DFT results

HgMnNi<sub>6</sub> (P4/mmm, no. 123)
functional: DFT (PBEsol)
magnetization M: 0.70 μB per atom

Ga<sub>4</sub>Pd<sub>2</sub>Sc (R-3m, no. 166), uniaxial strain ε = -1% along [11-20]
functional: HSE12s
computed E<sub>gap</sub>: 0.00 eV